{"formula": "rhodium metal (Rh)", "sg": "Fm-3m, no. 225", "case": "pair of substitutional titanium (replacing rhodium) and interstitial hydrogen atoms, 108-site supercell, pair separation 1.90 Å, 3 common host neighbors, H coordinated by 3 Rh", "xc": "PBEsol on rescaled r2SCAN geometries", "remark": "not checked against measurements", "binding energy (positive for attraction) [eV]": -0.314}
{"formula": "amorphous oxide with a metal composition of In:Ga:Zn = 5:1:6", "case": "hydroxyl's O at interstitial H (charge -1; with two electrons trapped on metals)", "xc": "HSE06 ΔSCF on r2SCAN geometries", "remark": "a learned potential made the glass; without the cell's charged background, about 0.2 eV higher per unit of positive charge; most sites may ionize in a larger cell; some sites aren't minima in HSE06; most sites include a lasting rearrangement of the glass; most sites are probably less stable than at charge +1", "mean O 1s core-level binding-energy shift over 31 sites (relative to the O mean in the defect-free film) [eV]": 1.07, "O 1s chemical shift with respect to the average O 1s binding energy in the defect-free film, lowest of 31 sites [eV]": -0.04, "O 1s binding energy minus its mean over O atoms in the defect-free film, highest of 31 sites [eV]": 2.45, "site-averaged oxygen 1s core-electron binding energy shift (ΔCEBE) for the 6 sites bonded to 2 indium and 1 zinc atoms, relative to the oxygen mean in the defect-free film [eV]": 1.25, "O 1s ⟨ΔE_b⟩ over the 4 sites with bonds to 1 In, 1 Ga and 1 Zn (zero at the mean O binding energy of the film without defects) [eV]": 1.44, "site-averaged oxygen 1s core-electron binding energy shift (ΔCEBE) for the 8 sites bonded to 1 indium and 1 zinc atoms, relative to the oxygen mean in the defect-free film [eV]": 0.58}
{"formula": "amorphous oxide with a metal composition of In:Ga:Zn = 3:1:2", "case": "In atom (bonded to 6 O; 3.73 Å from the defect) at an O vacancy holding one H (charge -1; as H on metal; the missing O was bonded to 3 In and 1 Ga; nearest metals In at 2.0 Å, Ga at 2.1 Å, In at 2.2 Å, In at 2.2 Å and Zn at 3.3 Å)", "xc": "r²SCAN", "remark": "such values missed their lab check, which had only other elements; a learned potential made the glass; it may ionize in a larger cell; metals trap two of the electrons, and in HSE06 such forms are almost never as stable as charge +1", "C_Q (e²qQ/h) of ¹¹⁵In [MHz]": -408, "EFG tensor asymmetry": 0.73}
{"formula": "In-Zn-O in the amorphous phase (In:Zn at. ratio 1:5)", "case": "O atom (bonded to 4 Zn; 2.82 Å from the defect) at interstitial H (charge -1; as H on metal; nearest metals Zn at 1.7 Å, Zn at 1.7 Å, Zn at 2.6 Å, In at 2.6 Å and In at 3.3 Å)", "xc": "LAK on r2SCAN geometries", "remark": "such values missed their lab check; a learned potential made the glass; usually not the lowest form at this charge", "¹⁷O QCC (C_Q) [MHz]": -1.58}
{"formula": "a-SiO2 surface with an areal OH density of 4.1 × 10¹⁴ cm⁻²", "case": "reaction O-H* + O-P(NMe2)2* → (O)2P(NMe2)* + HNMe2 (later ligand exchange; following O-H* + P(NMe2)3 → O-P(NMe2)2* + HNMe2; the grafted P is bonded to one O of the surface), 1.45 nm² supercell", "xc": "HSE06-D3(BJ)//r2SCAN+rVV10 with a ωB97M-V cluster correction", "remark": "not checked against measurements; one patch of a glass that a learned potential made", "energy of the separated products relative to the initial state [eV]": 0.42, "E_adsorbed products − E_reactants, before desorption [eV]": -0.45, "ΔE for desorption of the volatile product [eV]": 0.88}
{"formula": "model structure 3 for the SiO2-on-Si(001) system", "case": "Si atom (bonded to 1 H at 1.48 Å and 3 Si at 2.31 to 2.33 Å; bonded to the added H; 2.1 Å into the Si from the interface) at a Si vacancy with added 3 H (charge 0; spin moment 1 μB; 3.3 Å into the Si from the interface) in a stack", "xc": "PBEsol ΔSCF on HSE06 geometries", "remark": "atoms' shifts narrowly missed their lab check; one small model of the interface; the frozen core made Si's shifts 12% too large in test molecules", "initial-state part of the defect-induced Si 2p BE shift (same atom, with vs. without the defect) [eV]": -0.27, "final-state term of ΔE_B(Si 2p) relative to the same atom in the defect-free model [eV]": 0.20}
{"formula": "clean monoclinic HfO2(-111) substrate after TiF4 adsorption", "case": "molecularly adsorbed at 0.76 per nm²", "xc": "RPBE-D3//r2SCAN+rVV10", "remark": "not checked against measurements", "E_ads (negative for stable adsorption) [eV]": -1.74}
{"formula": "amorphous oxide with a metal composition of In:Ga:Zn = 1:4:1", "case": "O atom (bonded to 1 In, 2 Ga and 1 Zn; 2.69 Å from the defect) at an O vacancy holding two H (charge 0; as two H on metals; the missing O was bonded to 3 Ga and 1 Zn; nearest metals Ga at 1.7 Å, Ga at 2.0 Å, Ga at 2.4 Å, Zn at 2.7 Å and Ga at 3.5 Å)", "xc": "HSE06 on r2SCAN geometries", "remark": "such values missed their lab check; a learned potential made the glass; the sign means little, as η is near 1", "¹⁷O QCC (C_Q) [MHz]": 2.62}
{"formula": "corundum (aluminum oxide)", "case": "nitrogen interstitial (N_{i}), net magnetization 1 μB (q = 0), 0 μB (q = -1), metastable geometry for q = -1", "xc": "HISS", "configuration coordinate displacement ΔQ for the 0/-1 transition [amu^½ Å]": 1.61, "ΔR_max between charge states 0 and -1 [Å]": 0.21}
{"formula": "amorphous oxide with a metal composition of In:Ga:Zn = 1:2:1", "case": "O atom (bonded to 1 Ga and 2 Zn; 2.77 Å from the defect) at an O vacancy (charge 0; the missing O was bonded to 1 In, 1 Ga and 1 Zn; nearest metals Ga at 1.7 Å, Zn at 1.7 Å, In at 2.9 Å, Ga at 3.1 Å and Ga at 3.2 Å)", "xc": "r²SCAN", "remark": "such values missed their lab check; a learned potential made the glass; includes a lasting rearrangement of the glass", "¹⁷O QCC (C_Q) [MHz]": 4.56, "EFG tensor asymmetry": 0.52}
{"formula": "clean germanium (100) surface with p(2×2) dimer buckling", "case": "band of the symmetric Si-C stretch of CH3 bonded to Si (one mode per cell) at the reacting site after the step SiMe3(NMe2) → SiMe3* + NMe2*, cell area 1.3 nm²", "xc": "rev-vdW-DF2", "remark": "the product may have lower forms", "ω_harm [1/cm]": 599}
{"formula": "zinc-blende gallium phosphide", "case": "substitutional nitrogen impurity at the phosphorus site paired with a missing gallium atom (N_{P}–V_{Ga}), charge -1, spin 1, about C3v symmetry, nucleus: N with 3 Ga at 1.91 Å, part of the defect, 4.12 Å from the atom with the most spin", "xc": "PBEsol on HSE06 geometries", "¹⁴N Fermi contact hyperfine constant [MHz]": -0.20, "nitrogen-14 anisotropic hyperfine parameter (A∥ − a)/2 [MHz]": -0.04, "¹⁴N quadrupole coupling constant e²qQ/h [MHz]": -3.07, "N↑ − N↓ in the atom's Voronoi cell [electrons]": 0.006}
{"formula": "IGZO (InGaZnO4)", "sg": "P2/m, no. 10", "case": "substitutional cobalt impurity at the gallium site (Co_{Ga}), Ga and Zn ordered in rows, charge -1, spin 3/2, about Cs symmetry, nucleus: Ga with 5 O at 1.85 to 2.20 Å, 3.31 Å from the atom with the most spin, mean of 2 alike", "xc": "DD-PBE0 on HSE06 geometries", "remark": "the sign means little, as η is near 1", "⁶⁹Ga quadrupole coupling constant [MHz]": -16.1}
{"formula": "bilayer of GaSe-type Ga2SeTe (Te-Ga-Ga-Se from the bottom) on ZrSe2 in AbC BaaB stacking", "case": "stacking listed bottom to top, anions in uppercase, layers strained to a common in-plane lattice constant", "xc": "LDA", "remark": "not checked against measurements; rough, as the gap is nearly or fully closed", "VBM energy with the top-side vacuum level set to zero [eV]": -5.183, "energy of the conduction band bottom with the top-side vacuum level set to zero [eV]": -5.336}
{"formula": "wurtzite gallium nitride", "case": "tungsten interstitial (W_{i}), charge +2, spin 1, about Cs symmetry, nucleus: Ga with 4 N at 1.90 to 2.00 Å, 2.84 Å from the atom with the most spin, mean of 2 alike", "xc": "r2SCAN on HSE06 geometries", "⁶⁹Ga quadrupole coupling constant [MHz]": -23.0, "N↑ − N↓ in the atom's Voronoi cell [electrons]": 0.015}
{"formula": "molybdenum mononitride (MoN)", "sg": "Pnma, no. 62", "case": "O_{i} migration, stable site: O in place of N, N pushed out, slowest path, the [100] direction", "xc": "r2SCAN + harmonic transition-state theory", "remark": "not checked against measurements; the lowest interstitial has a host atom off its site, which may take a high barrier to reach; in the undisturbed crystal it would dissolve less, bind to vacancies much more strongly and perhaps move faster; the small cell strains the saddle, raising its energy; one saddle of the network is mostly a move of host atoms, with an assumed prefactor; one hop wasn't confirmed by a DFT saddle, so a barrier may be higher; a lower path may have been missed; most of the impurity would be trapped at vacancies, so a measured diffusivity would be lower; reaching this path from the most stable site may cost more", "log₁₀ D (D in m²/s) at 100 °C": -50.1, "log₁₀ D (D in m²/s) at 400 °C": -30.8, "log₁₀ D (D in m²/s) at 800 °C": -22.0, "activation energy for diffusion from the Arrhenius slope at 400 °C [eV]": 3.19, "log10 of the diffusion pre-exponential factor D_0 (m²/s) at 400 °C": -7.0}